Simulation summary

* Zr6Co23 (Fm-3m): r2SCAN meta-GGA rate of change of the top mode's frequency with pressure 3.8 cm-1/GPa, Grüneisen constant of the highest-frequency vibration 2.07, minimum mode Grüneisen parameter for frequencies at or above 50 cm-1 0.97, K 173 GPa
* rock-salt SrTe (Fm-3m): r²SCAN+rVV10 rate of change of the top mode's frequency with pressure 6.8 cm-1/GPa, Grüneisen constant of the highest-frequency vibration 2.10, minimum mode Grüneisen parameter for frequencies at or above 50 cm-1 2.1, K 37 GPa [experiment: bulk modulus 40 GPa]
* Pd5B2 (C2/c): r2SCAN meta-GGA rate of change of the top mode's frequency with pressure 3.6 cm-1/GPa, Grüneisen constant of the highest-frequency vibration 1.32, minimum mode Grüneisen parameter for frequencies at or above 50 cm-1 1.18, K 197 GPa
* ThPb3 (Pm-3m): r2SCAN meta-GGA rate of change of the top mode's frequency with pressure 3.8 cm-1/GPa, Grüneisen constant of the highest-frequency vibration 2.40, minimum mode Grüneisen parameter for frequencies at or above 50 cm-1 1.5, K 64 GPa
* Ba3V2O3S4 (P63): r2SCAN meta-GGA rate of change of the top mode's frequency with pressure 4.7 cm-1/GPa, Grüneisen constant of the highest-frequency vibration 0.27, minimum mode Grüneisen parameter for frequencies at or above 50 cm-1 0.24, K 49 GPa
* 2H-TaSe2 (P63/mmc): r²SCAN+rVV10 rate of change of the top mode's frequency with pressure 3.1 cm-1/GPa, Grüneisen constant of the highest-frequency vibration 0.42, minimum mode Grüneisen parameter for frequencies at or above 50 cm-1 0.19, K 36 GPa [experiment: TaSe2 (phase not stated): bulk modulus 44 GPa]
* Gd2O3 (Ia-3): r2SCAN meta-GGA rate of change of the top mode's frequency with pressure 5.4 cm-1/GPa, Grüneisen constant of the highest-frequency vibration 1.34, minimum mode Grüneisen parameter for frequencies at or above 50 cm-1 -1.0, K 142 GPa [experiment: bulk modulus 118 GPa (cubic C-type, Birch-Murnaghan fit with free pressure derivative 13.9, uncertainty 21 GPa, high-pressure XRD)]
* YCo4B (P6/mmm): r2SCAN meta-GGA rate of change of the top mode's frequency with pressure 5.8 cm-1/GPa, Grüneisen constant of the highest-frequency vibration 1.54, minimum mode Grüneisen parameter for frequencies at or above 50 cm-1 0.0, K 164 GPa
* Bi2MgO4 (C2/m): r2SCAN meta-GGA rate of change of the top mode's frequency with pressure -1.2 cm-1/GPa, Grüneisen constant of the highest-frequency vibration -0.13, minimum mode Grüneisen parameter for frequencies at or above 50 cm-1 -0.13, K 57 GPa
* HfMoSi (Pnma): r2SCAN meta-GGA rate of change of the top mode's frequency with pressure 3.5 cm-1/GPa, Grüneisen constant of the highest-frequency vibration 1.64, minimum mode Grüneisen parameter for frequencies at or above 50 cm-1 1.3, K 196 GPa
* Cu7Ag (P4/mmm): r2SCAN meta-GGA rate of change of the top mode's frequency with pressure 3.6 cm-1/GPa, Grüneisen constant of the highest-frequency vibration 2.20, minimum mode Grüneisen parameter for frequencies at or above 50 cm-1 2.02, K 150 GPa
* Pt5ZnP (P4/mmm): r2SCAN meta-GGA rate of change of the top mode's frequency with pressure 3.7 cm-1/GPa, Grüneisen constant of the highest-frequency vibration 2.57, minimum mode Grüneisen parameter for frequencies at or above 50 cm-1 2.36, K 233 GPa